Simulation summary

| Compound | Space group | System | Theory | Remark | Binding energy (positive if they attract) [eV] |
|---|---|---|---|---|---|
| cubic molybdenum (Mo) | Im-3m | interstitial H paired with Si substituting for Mo, 108-site supercell, pair separation 2.89 Å, 2 common host neighbors, H coordinated by 4 Mo | DFT-r2SCAN | not checked against measurements | 0.040 |